DFT results

DFT (r2SCAN) gives HgMgTe2 (R3m) a unit-cell edge length a of 4.624 Å, a unit cell dimension c of 22.43 Å, a theoretical density of 5.757 g/cm³, an average distance from each atom to its closest neighbor of 2.813 Å and a smallest interatomic separation of 2.800 Å.